Calculated properties

| compound | space group | system | theory | result | lab value |
|---|---|---|---|---|---|
| HfN8Si3Zr2 | P1 | - | PBE | hole eff. mass (directional harmonic avg.) 1.506 m₀ | - |
| HfN | P63/mmc | (10-10) surface, 10.9 Å film | PBEsol | electron work function 3.80 eV | HfN (Fm-3m): work function = 3.7 eV |